1. pristine Rh(111), Se atom (bonded to 3 Rh of the surface) of reacted H2Se (split into Se (on Rh) and 2 × H (on Rh)), adsorption density 1.01 nm⁻²: r²SCAN on r²SCAN+rVV10 geometries (remark: other products may be lower) Se Bader charge (ground state) -0.07 e, Q_Bader of Se (final state, incl. core-hole charge) -0.17 e, core-hole-induced increase in the adsorbate's Bader electron count (overestimates CT) 1.10
2. 2H-tungsten(IV) selenide, W-site Nb, polytype 2H, measured unit-cell dimensions, charge q = -1: r²SCAN 6-atom average of the Se net atomic charge (Bader) at 2.6 Å from the defect center -0.62 e, 6-atom average of the W net atomic charge (Bader) at 3.3 Å from the defect center 1.05 e, 3-atom average of the Se net atomic charge (Bader) at 4.1 Å from the defect center -0.56 e